* AlN (P63mc), ordered alloy with Y on 1 of 2 Al sites, wurtzite structure, neutral AlYN2 cell of symmetry P3m1, Y fills whole (0001) planes, in shear on (10-10) along [-12-10], other stresses relaxed: r²SCAN (remark: not checked against measurements; earlier instabilities weren't tested) theoretical shear strength at the first true-stress peak 5.44 GPa, engineering shear strain γ at the ideal shear strength 15.7 %, ideal shear strength change (τ_alloy − τ_host)/τ_host -72.7 %